Relaxed structures from a DFT study of interstitial In near the interface of amorphous Al2O3 on amorphous InGa3Zn2O8

They can include metastable forms and reference structures, such as a clean host or a free molecule. Learned potentials proposed many of the starting structures, and made any amorphous part.

A periodic cell (Al52Ga30In11O158Zn20, charge +2, net moment 1 μB), relaxed in r2SCAN:
271
Lattice="11 0 0 0 11 0 0 0 25.3497" pbc="T T T"
O 7.872 9.418 0.227
Ga 8.328 3.927 0.289
O 0.294 9.954 0.296
In 2.503 3.938 0.472
Zn 7.497 0.338 0.638
Zn 3.614 0.711 0.698
O 5.59 7.231 0.707
Ga 9.599 9.136 0.94
Ga 5.527 5.251 0.959
Ga 3.459 7.389 0.995
O 8.994 5.49 1.108
O 5.831 3.217 1.219
O 3.683 5.511 1.162
O 1.539 7.772 1.194
In 0.025 6.232 1.259
O 8.984 2.845 1.645
O 3.052 2.325 1.685
Zn 10.924 2.912 1.728
O 3.343 10.098 1.69
O 0.412 1.044 1.772
Zn 1.489 9.73 1.896
O 6.311 0.374 2.183
O 9.028 10.578 2.156
O 0.853 4.486 2.297
O 9.895 7.822 2.318
Ga 6.057 2.109 2.631
Zn 8.339 6.44 2.717
O 6.054 5.52 2.766
O 3.968 7.843 2.777
O 7.288 8.04 2.995
Ga 10.354 0.398 3.142
Zn 8.684 3.69 3.303
Ga 5.672 7.301 3.268
Ga 3.92 9.875 3.41
Ga 2.885 2.035 3.46
In 7.361 10.035 3.458
O 0.433 9.858 3.588
O 0.99 6.743 3.819
O 4.696 2.568 3.897
Zn 4.843 4.62 3.931
Ga 10.75 8.101 3.942
O 7.284 2.442 3.994
O 2.931 0.353 4.091
Ga 1.327 4.845 4.052
O 10.061 1.868 4.258
O 8.753 5.286 4.258
Zn 2.821 7.163 4.307
O 5.489 9.815 4.369
O 1.81 2.974 4.567
O 3.162 5.249 4.68
O 3.031 8.926 5.016
O 8.667 10.706 5.007
O 5.319 7.221 5.114
Zn 1.681 10.359 5.094
Ga 8.391 1.552 5.213
Ga 5.572 2.49 5.587
O 5.945 4.306 5.626
O 10.095 8.049 5.615
Zn 10.811 2.938 5.8
O 0.577 4.735 5.778
Ga 4.728 8.848 5.893
In 7.846 5.064 6.146
O 6.793 1.285 6.316
Zn 4.842 5.97 6.449
O 8.871 2.92 6.458
In 2.542 3.903 6.489
Zn 10.799 6.355 6.529
O 0.666 10.285 6.677
O 4.135 2.43 6.769
In 9.213 9.63 6.757
O 4.628 10.435 6.94
O 7.191 9.208 7.262
O 1.08 2.519 7.371
O 9.223 5.809 7.428
O 1.461 6.981 7.376
Ga 6.368 10.821 7.416
O 4.326 7.964 7.628
Zn 1.557 0.638 7.689
O 6.396 5.97 7.676
Ga 0.969 8.683 7.656
O 3.728 5.081 7.771
In 8.066 2.218 8.341
O 10.233 8.685 8.315
O 8.949 0.289 8.414
Ga 4.474 1.846 8.479
Ga 3.891 9.686 8.533
Zn 2.91 6.69 8.718
In 6.257 7.806 8.737
O 6.156 1.077 8.83
O 3.186 0.616 8.856
Ga 5.468 4.795 8.921
O 2.148 9.252 8.913
Ga 0.485 2.71 9.133
O 7.177 3.951 9.148
Zn 8.818 5.106 9.126
O 9.755 3.228 9.406
O 0.462 0.829 9.487
O 5.349 9.509 9.646
O 4.53 3.252 9.671
Ga 9.651 7.842 9.788
O 1.62 3.959 9.898
O 4.893 6.295 9.947
O 7.882 7.416 9.953
Ga 9.739 10.968 10.131
Zn 1.889 10.78 10.227
O 10.06 6.138 10.363
Zn 6.101 0.004 10.565
O 2.113 6.838 10.74
Ga 3.126 3.376 10.831
O 10.322 9.249 10.892
O 7.972 10.688 11.014
In 0.712 5.356 11.291
In 9.107 2.814 11.43
O 2.946 9.782 11.4
Zn 7.974 6.383 11.605
O 2.51 1.852 11.651
Ga 4.513 6.373 11.741
O 10.226 0.947 11.782
Ga 2.252 8.229 11.965
O 5.278 0.913 12.145
O 3.642 4.68 12.065
O 0.076 3.448 12.181
O 8.397 4.609 12.27
O 6.189 6.775 12.444
Zn 3.503 0.262 12.504
Ga 0.877 1.526 12.501
Ga 10.12 8.885 12.699
Ga 8.109 10.733 12.794
O 8.588 7.854 12.937
O 3.627 7.478 12.991
O 0.764 8.226 13.2
O 1.746 0.05 13.419
O 7.99 1.51 13.412
Ga 6.148 1.875 13.388
O 0.205 5.617 13.402
Ga 6.837 8.043 13.621
O 6.187 3.667 13.715
Zn 4.281 4.177 13.748
Al 7.842 4.348 13.879
O 6.749 9.956 13.856
O 9.587 10.225 13.88
Al 10.976 3.946 13.954
O 0.474 2.161 14.233
Al 0.587 6.947 14.441
In 9.641 1.126 14.825
O 9.314 3.646 14.756
O 7.537 5.783 14.849
Al 3.716 7.499 14.817
O 4.252 5.702 15.032
O 5.593 1.386 15.146
O 5.775 7.653 15.137
O 3.256 9.295 15.1
Al 1.913 10.5 15.055
O 2.099 6.713 15.219
O 3.351 3.363 15.345
Al 6.525 10.875 15.408
O 0.936 4.207 15.561
O 10.306 7.276 15.62
Al 5.88 5.854 15.71
Al 2.59 5.053 15.788
Al 1.367 2.437 15.897
O 2.277 0.943 16.026
Al 8.666 6.577 16.015
O 0.499 9.815 16.028
O 8.114 0.274 16.107
Al 4.812 2.697 16.177
O 8.238 8.354 16.162
Al 9.943 8.931 16.322
O 10.595 1.94 16.516
O 5.832 4.172 16.514
O 5.685 9.832 16.498
Al 9.649 3.495 16.642
Al 4.02 9.384 16.724
Al 6.554 8.296 16.833
O 8.95 5.12 16.999
O 4.063 7.654 16.986
O 8.026 2.804 17.173
O 6.802 6.442 17.2
Al 7.277 4.378 17.522
O 2.6 5.285 17.539
Al 7.952 1.129 17.681
O 4.378 1.972 17.678
O 2.908 10.241 17.652
O 1.667 2.661 17.774
Al 1.19 9.709 17.778
Al 2.745 1.075 17.944
Al 2.873 6.967 18.11
O 1.431 8.009 18.156
O 10.225 9.162 18.167
O 10.383 3.563 18.335
O 6.509 0.537 18.422
Al 10.955 1.835 18.491
Al 1.301 4.361 18.451
O 6.88 8.559 18.549
O 0.949 0.272 18.578
O 9.39 0.852 18.631
O 0.225 5.779 18.596
Al 9.56 5.116 19.021
Al 7.308 6.869 19.034
O 9.075 6.914 19.025
Al 10.854 7.464 19.003
O 7.569 4.846 19.182
Al 5.18 1.556 19.274
Al 9.52 10.302 19.455
O 4.679 9.368 19.607
Al 6.388 9.999 19.605
O 3.414 0.983 19.688
O 3.469 6.8 19.743
O 1.973 4.287 20.128
O 5.973 6.447 20.121
O 0.557 1.959 20.223
O 6.054 2.892 20.177
O 8.038 10.18 20.303
Al 1.065 0.221 20.495
Al 6.178 4.694 20.605
Al 4.908 7.858 20.59
O 2.148 9.785 20.605
O 5.679 0.455 20.685
O 9.862 4.817 20.728
O 0.251 7.526 20.715
Al 3.831 10.511 20.702
O 10.546 10.353 20.825
Al 3.013 5.544 20.879
Al 1.385 3.043 21.282
O 4.434 4.625 21.418
O 6.327 8.729 21.394
Al 6.665 1.739 21.588
Al 0.132 5.862 21.63
Al 1.787 8.217 21.573
O 3.659 8.222 21.875
O 8.345 2.417 21.963
O 1.875 6.308 21.982
Al 7.673 9.658 21.965
Al 8.93 4.264 22.146
O 7.261 4.936 22.064
O 1.076 0.503 22.287
O 2.769 2.495 22.29
O 0.489 4.02 22.413
O 3.945 10.941 22.522
Al 10.699 10.264 22.646
Al 4.208 3.432 22.713
O 7.09 0.176 22.808
O 9.168 9.116 22.769
O 5.701 2.509 22.88
O 9.855 6.024 22.879
Al 2.552 0.874 23.077
O 0.894 8.907 23.059
O 5.067 6.425 23.394
Al 6.641 5.819 23.474
Al 4.276 7.941 23.482
Al 5.43 10.847 23.529
Al 8.754 1.763 23.578
Al 9.32 7.521 23.595
O 10.062 0.595 23.928
O 9.33 3.633 23.941
O 7.635 7.179 24.035
Al 0.101 4.024 24.098
O 5.489 9.161 24.082
O 4.108 3.53 24.471
O 2.962 8.073 24.633
O 2.166 0.605 24.729
Al 5.755 2.622 24.79
O 6.707 4.643 24.846
Al 1.139 8.45 24.8
O 5.198 0.882 24.933
O 7.582 1.994 24.894
O 0.981 5.236 24.991
O 10.353 7.762 25.009
O 0.587 2.666 25.117
Al 6.649 8.252 25.085
Al 0.474 0.812 25.275

A periodic cell (Al52Ga30In11O158Zn20, charge +2, net moment 1 μB), relaxed in r2SCAN:
271
Lattice="11 0 0 0 11 0 0 0 25.3497" pbc="T T T"
Ga 8.36 3.913 0.24
O 7.864 9.413 0.26
O 0.296 9.955 0.304
In 2.513 3.936 0.446
Zn 7.543 0.363 0.699
Zn 3.628 0.718 0.694
O 5.623 7.223 0.783
Ga 9.596 9.134 0.94
Ga 5.537 5.244 0.967
Ga 3.44 7.367 1.01
O 5.802 3.215 1.223
O 3.686 5.499 1.183
O 8.966 5.472 1.161
O 1.523 7.761 1.222
In 10.992 6.223 1.257
O 8.97 2.837 1.639
O 3.025 2.333 1.688
Zn 10.911 2.923 1.702
O 3.323 10.139 1.731
O 0.402 1.05 1.769
Zn 1.478 9.733 1.895
O 6.264 0.374 2.176
O 8.996 10.591 2.153
O 0.8 4.498 2.339
O 9.87 7.827 2.34
Ga 6.015 2.11 2.631
Zn 8.316 6.449 2.733
O 6.022 5.497 2.801
O 3.938 7.855 2.785
Ga 10.326 0.415 3.121
O 7.266 8.021 3.109
Zn 8.63 3.731 3.259
Ga 5.633 7.281 3.271
Ga 3.885 9.892 3.447
In 7.292 10.033 3.439
Ga 2.821 2.028 3.453
O 0.389 9.86 3.582
O 4.642 2.547 3.898
Zn 4.775 4.591 3.913
O 0.954 6.742 3.912
O 7.252 2.461 3.972
Ga 10.728 8.106 3.954
O 2.892 0.367 4.138
Ga 1.279 4.838 4.086
O 10.026 1.832 4.285
O 8.721 5.288 4.286
Zn 2.81 7.159 4.304
O 5.441 9.844 4.423
O 1.761 2.958 4.593
O 3.115 5.232 4.702
O 2.978 8.926 5.039
O 8.569 10.707 4.981
O 5.213 7.228 5.123
Zn 1.615 10.342 5.073
Ga 8.329 1.56 5.194
Ga 5.477 2.467 5.595
O 5.867 4.276 5.638
O 10.119 8.083 5.665
Zn 10.766 2.892 5.802
O 0.538 4.701 5.834
Ga 4.668 8.854 5.935
In 7.78 5.048 6.149
O 6.715 1.284 6.306
O 8.809 2.936 6.44
Zn 4.766 5.923 6.412
In 2.469 3.868 6.528
Zn 10.742 6.321 6.533
In 9.05 9.574 6.671
O 0.649 10.369 6.69
O 4.047 2.383 6.797
O 4.547 10.432 7.016
O 7.051 9.151 7.216
O 1.003 2.425 7.404
O 9.135 5.875 7.433
Ga 6.319 10.815 7.415
Zn 1.771 0.645 7.544
O 1.269 7.042 7.509
O 6.316 5.967 7.634
O 4.228 7.964 7.691
Ga 0.856 8.775 7.662
O 3.646 5.081 7.77
O 8.767 0.255 8.185
In 7.993 2.223 8.304
O 10.102 8.953 8.439
Ga 4.459 1.839 8.512
Ga 3.845 9.66 8.625
Zn 2.834 6.7 8.682
In 6.199 7.761 8.748
O 6.126 1.059 8.846
O 3.128 0.662 8.922
Ga 5.424 4.787 8.899
O 2.053 9.346 8.903
O 7.127 3.952 9.082
Zn 8.806 5.053 9.108
Ga 0.396 2.596 9.162
O 9.671 3.162 9.402
O 4.514 3.254 9.679
O 5.355 9.493 9.682
O 0.178 0.794 9.799
O 1.594 3.85 9.841
Ga 9.647 7.746 9.764
Ga 9.627 10.653 9.754
O 7.875 7.33 9.909
O 4.919 6.262 9.95
O 10.138 6.07 10.255
Zn 1.786 10.829 10.254
Zn 6.139 10.986 10.591
O 2.188 6.801 10.695
Ga 3.09 3.301 10.821
O 10.263 9.168 10.908
O 8.089 10.795 10.957
In 0.771 5.297 11.221
O 2.918 9.766 11.336
In 9.141 2.716 11.478
O 2.462 1.746 11.571
Zn 7.837 6.296 11.563
Ga 4.432 6.336 11.716
Ga 2.248 8.215 11.919
O 5.228 0.907 12.091
O 0.068 3.417 12.121
O 3.565 4.626 12.059
O 8.353 4.546 12.205
O 6.112 6.776 12.409
Zn 3.503 0.183 12.497
O 10.123 0.993 12.573
Ga 0.943 1.515 12.618
Ga 10.073 8.736 12.682
Ga 8.285 10.814 12.772
O 8.533 7.75 12.851
O 3.582 7.451 12.983
O 0.77 8.185 13.116
O 0.44 5.572 13.337
Ga 6.051 1.882 13.359
O 1.792 0.019 13.462
O 7.852 1.504 13.452
Ga 6.81 8.066 13.548
O 6.135 3.68 13.674
Zn 4.231 4.212 13.768
Al 7.836 4.304 13.839
O 6.832 9.978 13.755
Al 0.076 3.965 13.925
O 9.602 9.961 14.063
O 0.853 2.387 14.238
Al 0.668 6.932 14.382
O 9.393 3.621 14.646
In 9.707 1.252 14.724
O 7.55 5.745 14.805
Al 3.75 7.514 14.811
O 4.253 5.71 15.049
O 5.551 1.394 15.127
O 5.775 7.657 15.073
O 3.292 9.301 15.086
Al 1.955 10.515 15.117
O 2.124 6.766 15.264
Al 6.577 10.912 15.324
O 3.3 3.415 15.422
O 10.265 7.326 15.355
O 0.838 4.312 15.727
Al 5.909 5.848 15.679
Al 9.856 9.096 15.692
Al 1.51 2.511 15.927
Al 2.569 5.118 15.863
Al 8.689 6.612 15.947
O 8.187 0.293 16.017
O 0.5 9.828 16.002
O 2.347 0.961 16.058
O 8.233 8.379 16.056
Al 4.812 2.713 16.188
O 10.681 1.955 16.436
O 5.716 9.87 16.417
O 5.879 4.165 16.492
Al 9.837 3.582 16.58
Al 4.051 9.412 16.707
Al 6.561 8.319 16.759
O 9.026 5.162 16.918
O 4.154 7.686 17.002
O 8.155 2.83 17.067
O 6.854 6.472 17.135
Al 7.376 4.373 17.446
Al 8.052 1.162 17.593
O 2.658 5.328 17.599
O 4.394 1.982 17.684
O 2.9 10.205 17.65
O 1.715 2.685 17.802
Al 1.105 9.682 17.784
Al 2.76 1.042 17.965
Al 2.949 7.02 18.142
O 1.487 7.994 18.138
O 6.578 0.602 18.345
O 10.426 3.576 18.325
O 10.344 9.189 18.321
Al 10.999 1.85 18.491
Al 1.328 4.394 18.47
O 6.898 8.607 18.47
O 1.005 0.303 18.582
O 9.428 0.858 18.625
O 0.242 5.797 18.629
Al 9.585 5.133 19.041
Al 7.346 6.914 18.958
O 9.095 6.925 19.021
Al 10.875 7.513 18.987
O 7.61 4.851 19.116
Al 5.217 1.59 19.251
Al 6.453 10.105 19.469
Al 9.549 10.294 19.469
O 3.499 0.959 19.692
O 4.797 9.405 19.684
O 3.535 6.849 19.78
O 6.053 2.974 20.13
O 2.008 4.312 20.144
O 6.042 6.5 20.082
O 0.591 1.98 20.234
O 8.04 10.076 20.287
Al 1.064 0.239 20.512
Al 6.221 4.763 20.564
O 2.152 9.796 20.609
O 5.837 0.526 20.658
O 9.87 4.799 20.746
O 0.283 7.541 20.713
Al 4.988 7.883 20.66
Al 3.829 10.489 20.716
Al 3.043 5.578 20.884
O 10.521 10.437 20.877
Al 1.409 3.07 21.292
O 4.479 4.68 21.425
Al 6.669 1.888 21.501
Al 0.15 5.885 21.615
Al 1.801 8.218 21.577
O 6.333 8.625 21.639
O 3.675 8.263 21.9
O 8.345 2.403 21.989
O 1.903 6.326 21.991
Al 7.7 9.601 21.962
O 7.274 4.948 22.056
Al 8.95 4.261 22.189
O 1.123 0.502 22.308
O 2.806 2.51 22.279
O 0.522 4.042 22.426
O 4.013 10.971 22.503
Al 4.232 3.466 22.698
Al 10.729 10.258 22.661
O 9.198 9.104 22.778
O 7.21 0.142 22.897
O 5.722 2.528 22.861
O 9.89 6.08 22.851
Al 2.601 0.891 23.079
O 0.917 8.904 23.076
Al 8.544 1.42 23.484
Al 6.652 5.822 23.479
O 5.077 6.444 23.471
Al 4.291 7.968 23.505
Al 5.476 10.846 23.545
Al 9.327 7.523 23.603
O 10.046 0.543 23.919
O 9.331 3.79 23.963
Al 0.093 4.035 24.098
O 7.654 7.161 24.083
O 5.463 9.188 24.178
O 4.119 3.548 24.457
O 2.179 0.615 24.729
O 2.964 8.066 24.661
Al 5.77 2.648 24.783
O 6.697 4.618 24.845
Al 1.141 8.44 24.811
O 5.191 0.916 24.911
O 7.595 1.976 24.887
O 0.986 5.231 25.017
O 10.352 7.759 25.032
O 0.578 2.665 25.111
Al 6.648 8.239 25.11
Al 0.473 0.817 25.254

A periodic cell (Al52Ga30In11O158Zn20, charge +2, net moment 1 μB), relaxed in r2SCAN:
271
Lattice="11 0 0 0 11 0 0 0 25.3497" pbc="T T T"
O 7.871 9.423 0.231
Ga 8.331 3.931 0.291
O 0.303 9.973 0.315
In 2.518 3.941 0.466
Zn 7.522 0.355 0.651
Zn 3.643 0.695 0.71
O 5.589 7.236 0.676
Ga 9.6 9.146 0.93
Ga 5.537 5.277 0.963
Ga 3.467 7.393 1.005
O 8.983 5.495 1.124
O 5.841 3.238 1.223
O 3.688 5.513 1.175
O 1.543 7.782 1.209
In 0.017 6.243 1.26
O 3.044 2.32 1.679
O 8.984 2.851 1.655
Zn 10.917 2.922 1.735
O 3.332 10.1 1.72
O 0.407 1.053 1.812
Zn 1.475 9.739 1.922
O 9 10.595 2.134
O 6.266 0.363 2.16
O 0.835 4.494 2.307
O 9.867 7.825 2.308
Ga 6.027 2.101 2.615
Zn 8.319 6.418 2.739
O 6.018 5.529 2.792
O 3.961 7.832 2.795
O 7.266 8.008 3.064
Ga 10.307 0.401 3.156
Zn 8.66 3.669 3.321
Ga 2.822 2.007 3.443
Ga 5.644 7.292 3.359
Ga 3.89 9.858 3.444
In 7.298 10.022 3.42
O 0.386 9.85 3.599
O 0.945 6.726 3.844
O 4.643 2.542 3.862
Zn 4.771 4.578 3.876
Ga 10.714 8.091 3.933
O 7.251 2.428 3.97
O 2.895 0.34 4.116
Ga 1.278 4.823 4.065
O 9.993 1.854 4.293
O 8.708 5.259 4.297
Zn 2.785 7.142 4.296
O 5.45 9.771 4.407
O 1.753 2.946 4.561
O 3.114 5.222 4.682
O 8.619 10.672 4.937
O 2.974 8.902 5.033
Zn 1.635 10.344 5.102
Ga 8.305 1.508 5.216
O 5.219 7.201 5.183
Ga 5.484 2.442 5.553
O 5.88 4.253 5.601
O 10.002 7.976 5.584
Zn 10.692 2.914 5.834
O 0.509 4.69 5.796
Ga 4.642 8.822 5.96
O 6.667 1.182 6.203
In 7.778 5.013 6.178
Zn 4.771 5.832 6.402
O 8.746 2.878 6.489
In 2.436 3.839 6.495
Zn 10.714 6.314 6.529
In 9.063 9.517 6.648
O 4.028 2.394 6.719
O 0.581 10.27 6.658
O 4.51 10.403 7
O 7.035 9.108 7.2
O 0.939 2.446 7.406
O 1.348 6.999 7.37
Ga 6.286 10.768 7.378
O 9.163 5.756 7.479
Zn 1.498 0.583 7.677
O 6.296 5.915 7.653
Ga 0.876 8.697 7.672
O 3.632 5.029 7.757
O 4.2 7.971 7.756
O 8.784 0.186 8.082
O 10.115 8.717 8.313
Ga 4.373 1.841 8.427
In 7.947 2.152 8.378
O 6.051 1.09 8.724
Zn 2.834 6.649 8.65
Ga 3.821 9.697 8.653
In 6.139 7.746 8.752
O 3.066 0.663 8.869
Ga 5.394 4.741 8.927
O 2.011 9.369 8.918
O 7.076 3.895 9.144
Ga 0.328 2.646 9.162
Zn 8.711 5.036 9.18
O 9.598 3.128 9.478
O 0.195 0.789 9.624
O 4.438 3.2 9.665
Ga 9.5 7.736 9.693
O 5.413 9.596 9.656
Ga 9.522 10.889 9.791
O 1.557 3.835 9.858
O 7.772 7.212 9.906
O 4.898 6.222 9.966
O 10.04 6.112 10.35
Zn 1.808 10.926 10.292
Zn 6.187 0.161 10.539
O 8.1 0.851 10.611
O 2.138 6.767 10.582
Ga 3.042 3.237 10.848
O 9.793 9.3 10.809
In 0.711 5.266 11.17
O 2.923 9.769 11.306
In 9.051 2.595 11.525
O 2.342 1.671 11.559
Zn 7.796 6.219 11.626
Ga 4.451 6.301 11.738
Ga 2.254 8.18 11.771
O 3.569 4.586 12.038
O 5.197 0.894 12.086
O 10.918 3.342 12.127
O 8.2 4.416 12.175
O 10.127 0.795 12.388
O 6.091 6.893 12.392
Zn 3.481 0.166 12.507
Ga 9.979 8.751 12.554
Ga 0.862 1.434 12.753
O 3.521 7.434 12.943
O 8.536 7.67 12.889
O 0.686 8.095 12.852
Ga 6.01 1.877 13.347
O 0.717 5.435 13.257
Ga 8.683 0.199 13.434
O 7.873 1.875 13.379
Ga 6.856 8.156 13.534
O 1.812 10.958 13.528
O 6.011 3.662 13.72
Zn 4.132 4.19 13.784
O 7.036 10.138 13.816
Al 0.084 3.921 13.905
Al 7.815 4.088 13.855
O 9.774 9.805 14.099
O 1.095 2.513 14.182
Al 0.797 6.881 14.167
O 9.459 3.834 14.693
O 7.504 5.61 14.784
Al 3.79 7.545 14.781
O 4.25 5.748 15.023
O 5.468 1.372 15.111
O 10.368 7.118 15.147
O 5.852 7.674 15.059
O 3.474 9.341 15.108
O 2.14 6.859 15.233
Al 2.109 10.495 15.174
Al 6.49 10.931 15.378
O 3.317 3.456 15.485
Al 10.021 8.802 15.597
Al 5.905 5.836 15.662
Al 8.8 6.433 15.708
O 0.889 4.369 15.774
Al 1.588 2.601 15.904
Al 2.562 5.195 15.865
O 8.374 8.174 16.036
O 7.991 0.497 16.071
O 2.324 0.988 16.092
O 0.726 9.599 16.051
Al 4.821 2.739 16.205
In 10.105 0.236 16.348
O 10.809 2.088 16.47
Al 9.819 3.625 16.537
O 5.866 4.168 16.513
O 5.814 9.802 16.484
Al 6.715 8.257 16.78
Al 4.154 9.368 16.799
O 9.043 5.228 16.962
O 4.167 7.65 17.016
O 8.143 2.931 17.138
O 6.769 6.423 17.194
Al 7.357 4.499 17.457
O 2.692 5.356 17.606
O 2.963 10.232 17.64
Al 7.871 1.307 17.682
O 4.42 1.979 17.702
O 1.777 2.739 17.852
Al 1.258 9.635 17.923
Al 2.788 1.081 17.959
Al 3.016 7.002 18.185
O 10.434 3.629 18.33
O 1.566 7.968 18.276
O 9.452 0.845 18.439
O 10.449 9.21 18.416
O 1.007 0.343 18.529
O 6.52 0.593 18.451
Al 0.113 1.987 18.509
Al 1.357 4.456 18.463
O 6.992 8.596 18.504
O 0.259 5.837 18.637
Al 9.609 5.162 19.047
Al 7.375 6.898 19.022
O 9.121 6.945 19.135
Al 10.894 7.52 19.07
O 7.627 4.87 19.157
Al 5.188 1.579 19.313
Al 9.58 10.34 19.477
O 4.732 9.376 19.587
Al 6.443 10.014 19.599
O 3.436 0.977 19.714
O 3.586 6.82 19.82
O 6.065 6.488 20.142
O 0.606 2.009 20.244
O 6.1 2.91 20.189
O 2.006 4.354 20.166
O 8.08 10.288 20.298
Al 1.107 0.278 20.518
Al 6.246 4.722 20.582
Al 4.979 7.878 20.616
O 2.145 9.807 20.573
O 5.706 0.47 20.712
Al 3.861 10.49 20.723
O 9.925 4.809 20.753
O 0.29 7.54 20.794
Al 3.076 5.573 20.93
O 10.546 10.508 20.879
Al 1.438 3.094 21.304
O 4.499 4.637 21.422
O 6.396 8.793 21.364
Al 6.701 1.765 21.588
Al 1.816 8.248 21.597
Al 0.192 5.873 21.662
O 3.704 8.341 21.876
O 8.381 2.433 21.964
O 1.95 6.35 22.035
Al 7.736 9.716 21.954
O 7.3 4.947 22.066
Al 8.966 4.282 22.154
O 1.136 0.543 22.308
O 2.819 2.525 22.296
O 0.556 4.054 22.452
O 3.977 10.973 22.536
Al 4.258 3.453 22.712
Al 10.741 10.319 22.671
O 7.149 0.213 22.833
O 9.211 9.145 22.767
O 5.739 2.517 22.894
O 9.894 6.029 22.901
Al 2.6 0.914 23.104
O 0.935 8.961 23.081
O 5.1 6.488 23.327
Al 6.66 5.84 23.458
Al 4.288 7.989 23.486
Al 5.469 10.882 23.527
Al 8.758 1.761 23.578
Al 9.346 7.54 23.58
O 10.09 0.621 23.948
O 9.349 3.642 23.951
O 7.66 7.196 24.022
Al 0.113 4.042 24.119
O 5.511 9.195 24.078
O 4.134 3.558 24.47
O 2.978 8.087 24.647
O 2.187 0.626 24.751
Al 5.772 2.644 24.796
O 6.711 4.666 24.842
Al 1.155 8.473 24.814
O 5.211 0.906 24.937
O 7.598 2.014 24.908
O 0.993 5.251 25.015
O 10.369 7.782 25.006
O 0.603 2.683 25.142
Al 6.66 8.26 25.067
Al 0.495 0.83 25.3
